DFT-PBE run on tetragonal CoNi6Pt (P4/mmm, #123) finished: DOS near E_F (about ±0.2 eV) = 1.404 states/eV per atom, DOS spin polarization near E_F = -72.03 %, maximum local spin moment = 1.798 μB
DFT-PBE run on TaNb3P4 (P3m1) (remark: doubtful) finished: DOS near E_F (about ±0.2 eV) = 0.417 states/eV per atom
DFT-r2SCAN run on rhombohedral Cr4MoN5 (R-3m, #166) (remark: doubtful) finished: DOS near E_F (about ±0.2 eV) = 0.263 states/eV per atom
DFT-PBE run on CuNiF4 (Cmmm), -3% uniaxial strain along [100] (remark: doubtful) finished: DOS near E_F (about ±0.2 eV) = 0.555 states/eV per atom, DOS spin polarization near E_F = 93.94 %, maximum local spin moment = 1.546 μB, E_strain = 5.701 meV/atom, uniaxial tensile stress (negative in compression) = -4.990 GPa
DFT-PBE run on GaHgSSe, free-standing 2D crystal, in-plane strain: +2%, biaxial finished: DOS near E_F (about ±0.2 eV) = 0.520 states/eV per atom, E_strain = 4.973 meV/atom, mean in-plane 2D stress (positive = tensile) = 1.456 N/m
PBE+D3(BJ) run on tetragonal FeS (P4/nmm, #129), +1.6% biaxial strain parallel to (001) finished: DOS near E_F (about ±0.2 eV) = 0.539 states/eV per atom, average Fermi velocity = 2.950 10⁵ m/s, E_strain = 5.263 meV/atom, half-trace of the in-plane stress tensor (compression negative) = 3.621 GPa
rSCAN run on orthorhombic Bi2Sc3Ta3 (Amm2, #38), P = 2 GPa finished: DOS near E_F (about ±0.2 eV) = 0.880 states/eV per atom
DFT-r2SCAN run on hexagonal AsCoRh (P-62m, #189) finished: DOS near E_F (about ±0.2 eV) = 0.599 states/eV per atom, DOS spin polarization near E_F = -50.22 %, maximum local spin moment = 1.527 μB
DFT-PBEsol run on HgPSe2 (R-3m) finished: DOS near E_F (about ±0.2 eV) = 0.506 states/eV per atom, average Fermi velocity = 6.571 10⁵ m/s
DFT-PBEsol run on cubic B6La (Pm-3m, #221), P = 10 GPa finished: DOS near E_F (about ±0.2 eV) = 0.118 states/eV per atom
DFT-PBE run on Au4SnIn (R3), at 8 GPa finished: DOS near E_F (about ±0.2 eV) = 0.291 states/eV per atom
DFT-PBEsol run on hexagonal GePt2 (P63/mmc, #194) finished: DOS near E_F (about ±0.2 eV) = 0.529 states/eV per atom
DFT-PBEsol run on orthorhombic Co5Fe3 (Pmm2, #25), -1.6% biaxial strain parallel to (010) (remark: doubtful) finished: DOS near E_F (about ±0.2 eV) = 1.682 states/eV per atom, DOS spin polarization near E_F = 28.66 %, maximum local spin moment = 1.399 μB, E_strain = 8.758 meV/atom, half-trace of the in-plane stress tensor (compression negative) = -9.078 GPa
WC run on VCo2Pb (Fm-3m) finished: DOS near E_F (about ±0.2 eV) = 1.048 states/eV per atom, average Fermi velocity = 1.449 10⁵ m/s, DOS spin polarization near E_F = 79.09 %, maximum local spin moment = 0.973 μB
DFT-PBE run on orthorhombic HfSi4Ta2Zr (Pmm2, #25), +3% biaxial strain parallel to (001) finished: DOS near E_F (about ±0.2 eV) = 0.408 states/eV per atom
DFT-PBE run on hexagonal BGaSbTi6 (P-6, #174), uniaxially strained by +0.5% along [0001] finished: DOS near E_F (about ±0.2 eV) = 0.682 states/eV per atom, E_strain = 0.093 meV/atom, uniaxial tensile stress (negative in compression) = 0.765 GPa